Computed values

- Br6 Cs2 Pb1 Sn1 in #225: r2SCAN energy of formation -1.5 eV per atom
- HfZr2GeO8 in P2/m: PBE energy of formation -2.9 eV per atom
- Al3 Mg1 Si8 in #166: WC energy of formation 0.1 eV per atom
- Al1 In1 O3 in #167: LAK (remark: doubtful: it includes the strain energy of another functional's geometry) energy of formation -2.6 eV per atom
- Ge1 Hf2 N8 Si2 Zr1 in #5: PBE energy of formation -1.1 eV per atom
- ordered Hf0.5Zr0.5Si0.5Ge0.5O4 in #82: MACE-MPA-0 (machine-learned potential) energy of formation -3.0 eV per atom
- ordered Ga0.5Al0.5As0.75Sb0.25 in #160: PBE energy of formation -0.3 eV per atom
- ordered W0.5Mo0.5Te2 in #31: optB88-vdW (remark: doubtful: it includes the strain energy of another functional's geometry) energy of formation 0.0 eV per atom
- ordered SrZr0.5Ti0.5O3 in #123: PBE (remark: doubtful: it includes the strain energy of another functional's geometry) energy of formation -3.2 eV per atom
- O7 Sb2 Sn2 in #227: SevenNet-0 (machine-learned potential) energy of formation -1.4 eV per atom
- Nb1 Te4 W1 in #31: PBEsol energy of formation -0.3 eV per atom
- SnSi in I-4m2: SevenNet-0 (machine-learned potential) energy of formation 0.4 eV per atom
- Al1 As1 Ti1 in #43: PET-OMat-S (machine-learned potential) energy of formation -0.5 eV per atom
- ordered Hf0.5Zr0.5O2 in #7: LDA energy of formation -3.9 eV per atom
- monoclinic LaTaO4 in P21/c: revPBE (remark: doubtful: it includes the strain energy of another functional's geometry) energy of formation -3.1 eV per atom
- Bi2 Cl8 Hg3 S2 in #12: SevenNet-l3i5+D3(BJ) (machine-learned potential) energy of formation -0.8 eV per atom
- Co6 Ni3 Ta2 V1 in #160: SevenNet-0 (machine-learned potential) energy of formation -0.3 eV per atom
- PbSn in R-3m: PBE (remark: doubtful: it includes the strain energy of another functional's geometry) energy of formation 0.1 eV per atom
- Ca2 Ge1 O4 in #14: SevenNet-l3i5 (machine-learned potential) energy of formation -2.6 eV per atom
- Bi1 Sb3 Te6 in #8, ultrathin sheet, layer count 1: PET-OMAD-S (machine-learned potential) (remark: doubtful: it includes the strain energy of another functional's geometry) energy of formation 0.0 eV per atom
- Pd2Au3 in C2/m: PBEsol energy of formation -0.1 eV per atom
- ordered HfSe0.75Te1.25 in #156: PBE+D3(BJ) energy of formation -1.0 eV per atom
- Hf2ZrNbO8 in C222: LDA energy of formation -3.6 eV per atom
- D019 Mg0.25Cd0.75: LDA (remark: doubtful: it includes the strain energy of another functional's geometry) energy of formation -0.1 eV per atom [expt.: formation enthalpy -20.8 kJ/mol for MgCd3, or -0.0538 eV/atom (298 K)]